crystal, case, method, remark, result
unsupported 6-cation-layer HfO₂ (101) slab cleaved from the tetragonal P42/nmc phase, "indexed on a 3.6 × 3.6 × 5.2 Å cell, with 2 H2O taken up on each face, doped with 1 Al for Hf and 1 interstitial H per 45 Å² cell, dopants in the second cation layer at the face with the lower vacuum level before doping", LDA on r²SCAN+rVV10 geometries, not checked against measurements; the doped film is only metastable, energy to incorporate Al from α-Al₂O₃ and H₂O while expelling monoclinic HfO₂ 0.661 eV per Al
antipolar Pbca ZrO₂ (001) slab in vacuum (6 cation layers), "indexed on a 10.1 × 5.3 × 5.1 Å cell, bare, doped with 1 Al for Zr and 1 interstitial H per 53 Å² cell, dopants in the second cation layer", one-shot HSE06 on r²SCAN+rVV10 orbitals and geometries, not checked against measurements; includes a lasting rearrangement of the host, energy to incorporate Al from α-Al₂O₃ and H₂O while expelling monoclinic ZrO₂ -0.374 eV per Al
I41/amd TiO₂ (anatase) as a freestanding (101) slab 6 cation layers thick, "2×1 cell, bare, doped with 1 Al for Ti and 1 interstitial H per 39 Å² cell, dopants in the outermost cation layer", one-shot HSE06 on r²SCAN+rVV10 orbitals and geometries, not checked against measurements, solution energy (taking up corundum and H2O and giving off rutile TiO2) -0.173 eV per Al